First-principles data

Calculations on the Σ9 (552)/(-1-12)[1-10] asymmetric tilt grain boundary in fcc Cu with DFT (r2SCAN) (remark: may depend on the cell's size) yield a min. Cu-Cu interatomic distance, d_min of 2.35 angstrom.